Calculated properties

Crystal, Symmetry, System, Theory, Remark, Result
Mo3Ni, Pm-3n, "Ta substituting for Mo, 1 in 24", mBEEF, doubtful: it includes the strain energy of another functional's geometry, substitution energy E_sub -0.22 eV
NaCl-type cadmium(II) selenide, -, "Cd-site Nb, sublattice concentration 1/16", hybrid DFT (HSE06), doubtful: it includes the strain energy of another functional's geometry, substitution energy E_sub 1.26 eV
GaIrV, -, "slab model of the (10-10) surface, film thickness ~12 Å, plane indexed on the ordered lattice", hybrid DFT (HSE06), -, calculated bandgap 0.00 eV
GaPd2Sr(10-10) slab, "P6_3/mmc, #194", thickness t = 3.8 Å, SOGGA, doubtful: it includes the strain energy of another functional's geometry, specific surface energy 1.38 J m-2
ZnIrMnTi, -, "slab model of the (110) surface, approx. thickness 8 Å, Zr instead of the outermost Ti", PBEsol+DMFT, -, long-time d-shell moment in the paramagnet (maximum over sites) 3.185 Bohr magnetons; maximum short-time (τ = 0) d-shell moment 3.398 Bohr magnetons
Cu2Au10Ca, "P-1, #2", -, DFT-PBEsol, -, N(E) within ~0.4 eV of EF 0.282 states/eV per atom
W2NbSi6(110) slab, "I4/mmm, #139", thickness t = 6.8 Å, DFT (r2SCAN), -, vacuum work function 4.17 eV
CoNi5Cu4, P4/mmm, "(110) surface, 5.2 Å film", DFT (r2SCAN), doubtful, spin polarization near the Fermi level -63.77 %
Al8Mn5, "R3m, #160", "Al-site Fe (next to 9 Al and 3 Mn), sublattice concentration 1/16", PBEsol+DMFT, -, long-time d-shell moment in the paramagnet (maximum over sites) 0.842 Bohr magnetons; maximum short-time (τ = 0) d-shell moment 2.107 Bohr magnetons
Ga3PdCa3Ge2, "P31m, #157", "neutral Pd-on-Ge antisite defect, pure-element reservoirs, 54-atom supercell", SevenNet-l3i5 (machine-learned potential), -, defect formation energy -0.26 eV
MoMnCo2, P4/mmm, "neutral Mn vacancy, 32-atom cell, from the pure elements", DFT (r2SCAN), doubtful, defect formation energy 4.29 eV
L12 titanium trialuminide, "Pm-3m, #221", "Al-site Fe, sublattice concentration 1/24", DFT (r2SCAN), -, N(E) within ~0.4 eV of EF 0.470 states/eV per atom; spin polarization near the Fermi level -4.59 %; maximum site-projected spin moment 2.467 Bohr magnetons
ZnPt5Sc2(100) slab, "Pbam, #55", thickness t = 11.1 Å, MACE-MPA-0 (machine-learned potential), -, specific surface energy 1.81 J m-2
HgGeF6, "R-3, #148", "neutral interstitial Li atom, pure-element reservoirs, 32-atom supercell", DFT-PBEsol, -, defect formation energy -2.98 eV
CuFe3Sc2(10-10) slab, "P6_3/mmc, #194", thickness t = 8.3 Å, DFT (r2SCAN), -, N(E) within ~0.2 eV of EF 0.864 states/eV per atom; spin polarization near the Fermi level -39.88 %; maximum site-projected spin moment 2.843 Bohr magnetons
ZnAg4Pd5(110) slab, "P4/mmm, #123", thickness t = 8.0 Å, DFT (r2SCAN), -, calculated bandgap 0.00 eV
PtAu7, Fm-3m, "neutral Au interstitial, 32-atom cell, Pt-rich", optB88-vdW, doubtful: it includes the strain energy of another functional's geometry, defect formation energy 5.00 eV
calcium squarate(110) slab, "I4_1/amd, #141", thickness t = 9.7 Å, PBEsol+D3(BJ), -, CBM depth below vacuum 3.29 eV
Gd3InO6, R-3, "Zr substituting for In (site 2 of 2), 1 in 4", DFT (r2SCAN), -, substitution energy E_sub -3.49 eV
Y4N2STe2, "C2/m, #12", -, DFT (r2SCAN), -, electron effective mass 0.63 m₀
Sn6Fe6Hf(10-11) slab, "P6/mmm, #191", thickness t = 12.2 Å, DFT-PBEsol, not the ground state, average nearest-neighbor distance 2.593 Å; geometric slab thickness excluding atomic radii 11.22 Å; minimum interatomic distance 2.409 Å
Ba5SSe4(100) slab, "Immm, #71", thickness t = 6.9 Å, hybrid DFT (HSE06), -, CBM depth below vacuum 2.09 eV
6H-FeBaO3, "P6_3/mmc, #194", "Ba-site La (site 2 of 2), sublattice concentration 1/6", DFT (r2SCAN), -, substitution energy E_sub -2.06 eV
Sn4S6SeTe, R3m, "neutral Te interstitial, 24-atom cell, from the pure elements", DFT (r2SCAN), doubtful, defect formation energy 1.91 eV